Calculated properties

Within PBEsol+DMFT at 600 K with a fixed double counting, paramagnetic, Pr12Ni6Tl (Im-3) (remark: 4f levels left out; 4f moments left out) is found to have a paramagnet's gap by DMFT of 0.0 eV, a mass enhancement by DMFT of 1.00, an electronic heat capacity coefficient γ by DMFT, per formula unit of 49.0 mJ/(mol K²), a largest instantaneous local moment along one axis by DMFT of 1.00 μB and a paramagnet's largest lasting local moment along one axis by DMFT of 0.00 μB.

Within r2SCAN+DMFT at 600 K with a fixed double counting, paramagnetic, Mn13Fe3 (Amm2) is found to have a paramagnet's gap by DMFT of 0.0 eV, a largest instantaneous local moment along one axis by DMFT of 3.31 μB and a paramagnet's largest lasting local moment along one axis by DMFT of 2.95 μB.

Within r2SCAN+DMFT at 600 K with a fixed double counting, paramagnetic, Ho6CoBi2 (P-62m) (remark: 4f levels left out) is found to have a paramagnet's gap by DMFT of 0.0 eV and a mass enhancement by DMFT of 1.10.

Within PBEsol+DMFT at 600 K with a fixed double counting, paramagnetic, AgMo6Se8 (R-3) is found to have a paramagnet's gap by DMFT of 0.0 eV, a mass enhancement by DMFT of 1.12, an electronic heat capacity coefficient γ by DMFT, per formula unit of 33.0 mJ/(mol K²), a largest instantaneous local moment along one axis by DMFT of 1.74 μB and a paramagnet's largest lasting local moment along one axis by DMFT of 0.20 μB. As measured, it has a band gap of 0 eV (Chevrel phase, a metal, no gap).

V₅TiC₆ (C2/m, No. 12) was studied in r2SCAN+DMFT at 600 K with a fixed double counting, paramagnetic, where its paramagnet's gap by DMFT equals 0.0 eV, its mass enhancement by DMFT equals 1.20, its instantaneous local moment by DMFT equals 1.708 μB and its lasting local moment by DMFT equals 0.10 μB.

BaFeF4 (Cmc21) (double counting: following, bands: pbesol, kelvin: 600) was studied in PBEsol+DMFT at 600 K with no U on the anions, paramagnetic, where its paramagnet's gap by DMFT equals 2.8 eV, its paramagnet's largest lasting local moment along one axis by DMFT equals 3.85 μB and its largest instantaneous local moment along one axis by DMFT equals 3.87 μB.

Within r2SCAN+DMFT at 600 K with a fixed double counting, paramagnetic, NiYCa (Cmcm, No. 63) is found to have a paramagnet's gap by DMFT of 0.0 eV, a mass enhancement by DMFT of 1.04, an electronic heat capacity coefficient γ by DMFT, per formula unit of 5.1 mJ/(mol K²), a largest instantaneous local moment along one axis by DMFT of 0.96 μB and a paramagnet's largest lasting local moment along one axis by DMFT of 0.02 μB.